Calculated properties

Crystal; Case; Theory; Remark; Transition level above valence band of 4H-SiC (+2/+1) [eV]; Transition level above valence band of 4H-SiC (+1/0) [eV]; Transition level above valence band of 4H-SiC (0/-1) [eV]; Transition level above valence band of 4H-SiC (-1/-2) [eV]
interstitial carbon near the 4H-SiC(112̄0)/SiO₂ interface; interface 2, site 6.3 Å inside 4H-SiC, bonding (1C, 2Si) at +2 and (1C, 3Si) at -2; TASK; "one site in one model; the same calculation in HSE06 missed its lab check"; 0.82; 1.34; 2.03; 2.45